Calculated properties

GGA-PBEsol run on rhombohedral In₂Ga₂Al₃Sb₇ [R3m] finished: B_0 = 49 GPa